DFT results

DFT-PBEsol gives InAl2P2As (I-4m2) an atomic volume of 22.8 Å^3/atom.